First-principles data

formula & system & theory & remark & thermochemical threshold at 0 K [eV] \\
\hline
gas-phase dissociative electron attachment e⁻ + Hdmpd → CH3CCHC(CH2)CH3⁻ + CH3 & parent molecule: 2,4-dimethyl-1,3-pentadiene & B2GP-PLYP-D3(BJ)//ωB97X-D3(BJ) & not checked against measurements & 3.04 \\
gas-phase ion-pair formation e⁻ + InBr3(PMe3) → InBr3⁻ + PMe3⁺ + e⁻ & - & r2SCAN-D4//ωB97X-D3(BJ) & not checked against measurements & 6.46 \\
Zr(NH$_{2}$)$_{3}$⁺ formation from gas-phase ZrCl(NH$_{2}$)$_{3}$ (e⁻ + ZrCl(NH$_{2}$)$_{3}$ → Zr(NH$_{2}$)$_{3}$⁺ + Cl + 2e⁻) & - & CCSD(T)//ωB97X-D3(BJ) & not checked against measurements & 11.03 \\
the gas-phase dissociative electron attachment e⁻ + SnMeCl3 → SnMeCl2⁻ + Cl & - & CCSD(T)//ωB97X-D3(BJ) & not checked against measurements & 0.64 \\
the gas-phase dissociative ionization e⁻ + CF2=CFCH=CH2 → CH2CHCCF2 + F⁺ + 2 e⁻ & parent molecule: 1,1,2-trifluoro-1,3-butadiene & CCSD(T)//ωB97X-D3(BJ) & - & 22.19 \\
electron-impact ion-pair formation from gas-phase RuO$_{2}$Br giving RuO$_{2}$⁺ and Br⁻ & - & ωB97M-V//ωB97X-D3(BJ) & not checked against measurements & 9.29 \\
the gas-phase ion-pair formation e⁻ + ScCp → Sc⁺ + Cp⁻ + e⁻ & - & CCSD(T)//ωB97X-D3(BJ) & not checked against measurements & 8.35 \\
gas-phase ion-pair formation e⁻ + HfCl3(OEt) → HfCl3⁻ + OEt⁺ (rearranged) + e⁻ & - & PBE0-D3(BJ)//ωB97X-D3(BJ) & not checked against measurements & 10.39 \\
the gas-phase dissociative electron attachment e⁻ + Mo(NtBu)Cl → MoCl⁻ + NtBu & - & ωB97M-V//ωB97X-D3(BJ) & not checked against measurements; a ground state's spin is unsure & 3.37 \\
gas-phase ion-pair formation e⁻ + HfCl3(OMe) → HfCl3⁻ + OCH3⁺ (rearranged) + e⁻ & - & CCSD(T)//ωB97X-D3(BJ) & not checked against measurements & 11.14 \\
gas-phase dissociative ionization e⁻ + Zr(NMe2)(OH)2 → Zr(OH)2⁺ + NMe2 + 2 e⁻ & - & PBE0-D3(BJ)//ωB97X-D3(BJ) & not checked against measurements & 10.04 \\
gas-phase dissociative electron attachment e⁻ + MoO2(OiPr) → MoO2⁻ + OiPr & - & PBE0-D3(BJ)//ωB97X-D3(BJ) & not checked against measurements & 2.38 \\